Simulation summary

crystal; system; theory; remark; result
CH2NH2* → CH2* + NH2* on the Si-terminated ZrSi2(021) surface (c < a < b); -; r2SCAN+rVV10//rev-vdW-DF2; the same calculation in rev-vdW-DF2 missed its lab check; forward barrier Ea,fwd, referenced to the adsorbed reactant 1.73 eV
bond-breaking step that turns adsorbed AlClI3 into adsorbed AlClI2 plus iodine adatom on Al/Ni-terminated NiAl(110); -; r2SCAN+rVV10//rev-vdW-DF2; "the same calculation in rev-vdW-DF2 missed its lab check; an adsorbate has partly split; the saddle has no imaginary mode on a rigid slab"; forward barrier Ea,fwd, referenced to the adsorbed reactant 0.02 eV
I loss from SiI3OC(CH3)(CHC(CH3)(O))* to form SiI2OC(CH3)(CHC(CH3)(O))* + I* on IrSi(011) (Si-terminated, axis convention b < a < c); -; optB88-vdW//rev-vdW-DF2; "the same calculation in rev-vdW-DF2 missed its lab check; a lower, chelated state may have been missed; the barrier may be too low, as DFT didn't follow the whole path"; forward barrier Ea,fwd, referenced to the adsorbed reactant 0.29 eV
CCHCHCHCCHC* → CCHCHCHC* + CHC* on Ir(111); -; rev-vdW-DF2; this method missed its lab check; forward barrier Ea,fwd, referenced to the adsorbed reactant 1.61 eV
surface reaction Si2Cl6(ads) → SiCl2SiCl3(ads) + Cl(ads) on Ni/Si-terminated NiSi(111) with 2.6 Si adatoms per nm²; supercell area of 1.16 nm²; rev-vdW-DF2; this method missed its lab check on clean surfaces' barriers; "forward barrier Ea,fwd, referenced to the adsorbed reactant 0.40 eV; reverse activation barrier from the separately adsorbed products 1.33 eV; ETS relative to the gas-phase reactant -0.13 eV"
reaction HI* → H* + I* on Al-terminated θ-CuAl2(001) precovered with 13.7 O per nm²; supercell area of 1.46 nm²; optB88-vdW//rev-vdW-DF2; "the same calculation in rev-vdW-DF2 missed its lab check on clean surfaces' barriers; the surface itself rearranges; the layer rearranges into a lower form than its reference; an adsorbed state may be short-lived; the layer has a lower arrangement that the search missed; the barrier may be far too high, as the path may not begin at the reactant's lowest pose; the saddle has no imaginary mode on a rigid slab; counts from the reactant's rearranged layer; the top may be too high, as its layer is in a higher form than the reactant's; may include a further rebuilding of the surface; the saddle is mainly another motion than the bond's breaking; the reactant is unbound in this method, so this means little"; forward barrier Ea,fwd, referenced to the adsorbed reactant 1.07 eV
the reaction Rh(cod)(Cp)* → Rh(cyclo[CH2CH2CHCHCH2CHCHCH])(Cp)* + H* on Rh(111) precovered with 3.8 NH per nm²; 1.57 nm² cell, cod: 1,5-cyclooctadiene; r2SCAN+rVV10//rev-vdW-DF2; "the same calculation in rev-vdW-DF2 missed its lab check on clean surfaces' barriers; the slab's lower magnetic state isn't used"; forward barrier Ea,fwd, referenced to the adsorbed reactant 0.55 eV
the reaction CCH2OH* → CH2C* + OH* on Co(0001); -; optB88-vdW//rev-vdW-DF2; the same calculation in rev-vdW-DF2 missed its lab check; forward barrier Ea,fwd, referenced to the adsorbed reactant 0.62 eV
the reaction Al(CH3)Cl* → Al(CH3)* + Cl* on Al/Ir-terminated IrAl(110); -; r2SCAN+rVV10//rev-vdW-DF2; the same calculation in rev-vdW-DF2 missed its lab check; forward barrier Ea,fwd, referenced to the adsorbed reactant 0.14 eV
SiF4* dissociation into SiF3* and F* on the Si-terminated C49-TiSi2(021) surface (a < c < b); -; RPBE//rev-vdW-DF2; DFT didn't follow the whole path; "forward barrier Ea,fwd, referenced to the adsorbed reactant 0.82 eV; ETS relative to the gas-phase reactant 0.89 eV"
reaction RuF* → Ru* + F* on Ru/Si-terminated CsCl-type RuSi(110); -; optB88-vdW//rev-vdW-DF2; the same calculation in rev-vdW-DF2 missed its lab check; forward barrier Ea,fwd, referenced to the adsorbed reactant 0.70 eV
COOH* → CO* + OH* on Si-terminated RhSi(011) (MnP-type, b < a < c); -; optB88-vdW//rev-vdW-DF2; "the same calculation in rev-vdW-DF2 missed its lab check; the saddle is mainly another motion than the bond's breaking"; forward barrier Ea,fwd, referenced to the adsorbed reactant 0.83 eV
NH2N* → NHN* + H* on Mo(110); -; RPBE//rev-vdW-DF2; -; forward barrier Ea,fwd, referenced to the adsorbed reactant 1.07 eV
decomposition of adsorbed Al(N(CH3)2)F2 to adsorbed Al(N(CH3)2)F and an adsorbed fluorine atom on the aluminum-terminated (110) surface of γ-TiAl; -; optB88-vdW//rev-vdW-DF2; the same calculation in rev-vdW-DF2 missed its lab check; "forward barrier Ea,fwd, referenced to the adsorbed reactant 0.67 eV; ETS relative to the gas-phase reactant -1.88 eV"
CH3NCH(O)O* → CH3N* + HCOO* on Cu(111); -; rev-vdW-DF2; this method missed its lab check; forward barrier Ea,fwd, referenced to the adsorbed reactant 0.40 eV
O atom transfer from adsorbed MoO2Cl2 to the Si-terminated Mo5Si3(110) surface, leaving MoOCl2*; -; RPBE//rev-vdW-DF2; "the saddle has no imaginary mode on a rigid slab; the barrier may be too low, as DFT didn't follow the whole path; it probably has a faster way to split"; "forward barrier Ea,fwd, referenced to the adsorbed reactant 0.02 eV; ETS relative to the gas-phase reactant -0.68 eV"
SiI(a) → I(a) + Si(a) on the TaSi2(10-12) surface terminated by Si; -; optB88-vdW//rev-vdW-DF2; "the same calculation in rev-vdW-DF2 missed its lab check; the saddle is mainly another motion than the bond's breaking"; forward barrier Ea,fwd, referenced to the adsorbed reactant 0.47 eV
CH2CH2OH* → CH2CHOH* + H* on W(110); -; rev-vdW-DF2; this method missed its lab check; forward barrier Ea,fwd, referenced to the adsorbed reactant 0.34 eV
CHOH* → COH* + H* on Ru(10-15); -; r2SCAN+rVV10//rev-vdW-DF2; the same calculation in rev-vdW-DF2 missed its lab check; forward barrier Ea,fwd, referenced to the adsorbed reactant 0.32 eV
Br atom transfer from adsorbed SiBr2 to the Si-terminated NbSi2(10-12) surface, leaving SiBr*; -; RPBE//rev-vdW-DF2; -; "forward barrier Ea,fwd, referenced to the adsorbed reactant 0.12 eV; ETS relative to the gas-phase reactant -1.16 eV"
the reaction TiH(NH2)Cl* → TiH(NH2)* + Cl* on N/Ti-terminated TiN(100); -; rev-vdW-DF2; this method missed its lab check; forward barrier Ea,fwd, referenced to the adsorbed reactant 1.27 eV
reaction Mo((CH3)3CN)(NH3)* → Mo((CH3)3CNH)(NH2)* on Mo/N-terminated β-Mo2N(001); -; RPBE//rev-vdW-DF2; -; forward barrier Ea,fwd, referenced to the adsorbed reactant 1.26 eV
fragmentation of adsorbed CHNH2 into NH2 and CH adspecies on Si-terminated t-MoSi2(112); -; optB88-vdW//rev-vdW-DF2; "the same calculation in rev-vdW-DF2 missed its lab check; the surface itself rearranges"; forward barrier Ea,fwd, referenced to the adsorbed reactant 0.56 eV
reaction CH2C(CH2)NC(CH2)N* → CH2C(CH2)N* + CH2CN* on Ni-terminated δ-Ni2Si(100) (axes b < a < c); -; RPBE//rev-vdW-DF2; -; forward barrier Ea,fwd, referenced to the adsorbed reactant 0.96 eV
CH3CH* → CH2CH* + H* on Pt(111); -; rev-vdW-DF2; this method missed its lab check; forward barrier Ea,fwd, referenced to the adsorbed reactant 0.56 eV
Al(N(CH3)2)Br2* → AlBr2* + N(CH3)2* on the Al-terminated Al3Ta(110) surface; -; rev-vdW-DF2; this method missed its lab check; "forward barrier Ea,fwd, referenced to the adsorbed reactant 1.08 eV; ETS relative to the gas-phase reactant -1.74 eV"
the reaction CHNCHC* → CCHNC* + H* on Co/Si-terminated CoSi(100); -; RPBE//rev-vdW-DF2; -; forward barrier Ea,fwd, referenced to the adsorbed reactant 0.87 eV
reaction Si(CH3)(N(C(CH3)(NCH3))(CH3))* → Me-amd* + SiCH3* on Ni(111); Me-amd: N,N'-dimethylacetamidinate; r2SCAN+rVV10//rev-vdW-DF2; the same calculation in rev-vdW-DF2 missed its lab check; forward barrier Ea,fwd, referenced to the adsorbed reactant 0.28 eV
CH2NH2* → CH2* + NH2* on Si-terminated CoSi2(111); -; optB88-vdW//rev-vdW-DF2; the same calculation in rev-vdW-DF2 missed its lab check; forward barrier Ea,fwd, referenced to the adsorbed reactant 0.63 eV
Cl atom transfer from adsorbed Al(CH3)2Cl2 to the Al-terminated Al3Ti(110) surface, leaving Al(CH3)2Cl*; -; optB88-vdW//rev-vdW-DF2; "the same calculation in rev-vdW-DF2 missed its lab check; the saddle is mainly another motion than the bond's breaking"; forward barrier Ea,fwd, referenced to the adsorbed reactant 0.49 eV
Cl atom transfer from adsorbed SiCl2F2 to the Si-terminated Mo3Si(110) surface, leaving SiClF2*; -; rev-vdW-DF2; "this method missed its lab check; DFT didn't follow the whole path"; "forward barrier Ea,fwd, referenced to the adsorbed reactant 0.32 eV; ETS relative to the gas-phase reactant -0.03 eV"
formation of CH2CH* and H* from adsorbed CH3CH on (010)-oriented ScSi with Sc/Si surface termination (Miller indices for c < a < b); -; rev-vdW-DF2; this method missed its lab check; forward barrier Ea,fwd, referenced to the adsorbed reactant 0.48 eV